## Si, Ag(Si)-H(i), charge -1, spin 1/2, about Cs symmetry, nucleus: Si with 4 Si at 2.35 to 2.36 Å, 3.8 Å from the atom with the most spin, mean of 2 alike, the higher in axial coupling's size of 2 such
r2SCAN on HSE06 geometries results
remark: not fully relaxed
atomic spin population (Voronoi partitioning): 0.016 electrons